Q: What does r2SCAN+SOC give for wurtzite beryllium selenide [P63mc]?
A: The valence split off energy is 0.44 eV, the valence spin splitting is 0.00 meV and the conduction spin splitting is 0.00 meV.

Q: What does r2SCAN+U+rVV10 give for CuBi2F12 [P-1]?
A: The field gradient Vzz (Bi) is 13.2 ×10²¹ V/m², the field gradient's asymmetry (Bi) is 0.59, the quadrupole coupling size (Bi) is 135 MHz, the highest NQR line (Bi) is 21.9 MHz, the field gradient Vzz (Cu) is 25.9 ×10²¹ V/m² and the field gradient's asymmetry (Cu) is 0.82.

Q: What does r2SCAN+rVV10 shifted to the HSE06 gap give for CrKP2Se7 [C2]?
A: The computed onset above band gap is 0.10 eV, the onset of direct absorption at 10 per μm is 2.70 eV, the direct absorption at 589 nm is 0.00 per μm and the efficiency of an ideal solar cell 0.5 μm thick by direct absorption is 13.8 %.

Q: What does r²SCAN give for NiZrAs2 [P4/nmm]?
A: The shear modulus is 64.5 GPa, the Young's modulus is 168 GPa, the Poisson ratio is 0.30, the density is 7.65 g/cm³, the hydrostatic bulk modulus is 138 GPa and the universal anisotropy index is 0.11.

Task: estimate the r2SCAN+rVV10 result for BiSn2Sr [P4/mmm].
Answer: interband ε2 (3 eV) 6.4 and interband ε2 (5 eV) 4.9

Q: What does r²SCAN give for CoDy2Ge2 [C2/m] (remark: metallic, and in good metals electrons carry most of the heat)?
A: The bulk over shear modulus is 1.59, the longitudinal sound speed is 4.45 km/s, the transverse sound speed is 2.60 km/s, the mean sound speed is 2.89 km/s, the Debye temperature is 319 K and the minimum lattice thermal conductivity is 0.74 W/(m K).

Task: estimate the r²SCAN result for SnAl3Ga2Ba5 [P-6m2].
Answer: reflectance (450 nm) 46 %, reflectance (550 nm) 51 %, reflectance (633 nm) 51 % and reflectance (650 nm) 52 %

Task: estimate the r2SCAN+U result for Mn4Be3Si3O12Se [P-43n].
Answer: gap slope with pressure 18.4 meV/GPa, computed gap slope with log volume -2.22 eV, computed least direct gap slope with log volume -2.37 eV, log moment slope with log volume 0.07 and hydrostatic bulk modulus 121 GPa

Q: What does r2SCAN+rVV10 give for caesium triiodide [Pnma]?
A: The mean Bader basin volume (Cs) is 39.0 Å³ and the mean Bader basin volume (I) is 48.8 Å³.

Q: What does r2SCAN+SOC give for CrScSr3O6 [R-3c]?
A: The magnetic anisotropy constant is -0.042 MJ/m³ and the magnetic anisotropy energy is -0.039 meV per magnetic atom.

Q: What does r²SCAN give for AlV3Nb2 [P63/mmc]?
A: The colour CIELAB (L*) is 81, the colour CIELAB (a*) is 1, the colour CIELAB (b*) is 0.00 and the colour CIELAB (C*) is 1.

Q: What does r2SCAN+U give for Ni2RaF6 [P-31m]?
A: The energy above hull is 35 meV/atom, the density is 5.34 g/cm³ and the formation energy with spin-orbit coupling is -2.900 eV/atom.

Task: estimate the r²SCAN result for Al3Pt2RhZr3 [P-62m].
Answer: mean Bader charge (Zr) 1.71 e, mean Bader charge (Rh) -3.50 e, mean Bader charge (Pt) -3.01 e and mean Bader charge (Al) 1.46 e

Task: estimate the r2SCAN+rVV10 result for Sr3AgN [Pm-3m].
Answer: nearest neighbours (Sr–N) 2.60 Å and nearest neighbours (Sr–Ag) 3.67 Å

Q: What does r²SCAN give for La3Pd4Si2 [C2/m]?
A: The plasma frequency is 2.86 eV, the rms Fermi velocity is 2.92 ×10⁵ m/s, the resistivity times mean free path is 19.5 ×10⁻¹⁶ Ω m², the lowest plasma frequency is 2.16 eV, the highest plasma frequency is 3.25 eV and the resistivity times mean free path along best axis is 14.7 ×10⁻¹⁶ Ω m².

Task: estimate the r2SCAN+rVV10 result for BiZnSr2Sb [Cmc21].
Answer: field gradient Vzz (Zn) -2.31 ×10²¹ V/m², field gradient's asymmetry (Zn) 0.77, quadrupole coupling size (Zn) 6.82 MHz, highest NQR line (Zn) 1.87 MHz, field gradient Vzz (Bi) -48.1 ×10²¹ V/m² and field gradient's asymmetry (Bi) 0.72

Q: What does r2SCAN+rVV10 give for DyNaSe2 [R-3m] (remark: 4f levels left out)?
A: The gap slope with pressure is -53.4 meV/GPa, the computed gap slope with log volume is 2.34 eV, the computed least direct gap slope with log volume is 1.35 eV and the hydrostatic bulk modulus is 43.9 GPa.

Task: estimate the r2SCAN+rVV10 result for SnBa2GeTe5 [Cmc21].
Answer: mean Bader charge (Ba) 1.40 e, mean Bader charge (Sn) 0.75 e, mean Bader charge (Ge) 0.40 e and mean Bader charge (Te) -0.79 e

Task: estimate the r2SCAN+rVV10 result for Cs2EuMgSb2 [P-4m2].
Answer: sizes of spin moments (with spin-orbit coupling, Eu) 6.83 μB

Task: estimate the r2SCAN+rVV10 shifted to the HSE06 gap result for SnCs2P2Se6 [P21/c].
Answer: computed onset above band gap 0.08 eV, onset of direct absorption at 10 per μm 3.01 eV, direct absorption at 589 nm 0.00 per μm and efficiency of an ideal solar cell 0.5 μm thick by direct absorption 7.3 %

Q: What does r2SCAN+U give for Fe3La2CaO9 [Pnma]?
A: The field gradient Vzz (Ca) is -2.16 ×10²¹ V/m², the field gradient's asymmetry (Ca) is 0.63, the quadrupole coupling size (Ca) is 2.14 MHz and the highest NQR line (Ca) is 0.439 MHz.

Q: What does HSE give for PuI4O12 [P42/n]?
A: The computed least direct gap is 3.30 eV.

Task: estimate the HSE result for In2Ag2SeS3 [C2].
Answer: computed band gap 1.4 eV

Task: estimate the r²SCAN result for Bi2Au15Ca2 [R-3m].
Answer: interband ε2 (0.5 eV) 107, interband ε2 (0.75 eV) 64, interband ε2 (1 eV) 46, interband ε2 (1.25 eV) 37, interband ε2 (1.5 eV) 26 and interband ε2 (2 eV) 14